Simulation summary

Q: What does r²SCAN+rVV10 give for the etch step *Zn + *OH + HI(g) → *Zn-I + H2O(g) (HI turning OH into H2O, with its I going to Zn) on a-InGaZnO4, surface OH number density = 6.9 per nm² (simulation cell with a 1.16 nm² cross-section parallel to the surface) (remark: one patch of a glass that a learned potential made; the surface is metastable, as it has a lower form)?
A: The bond length of the newly formed Zn–I bond in the product state is 2.76 Å.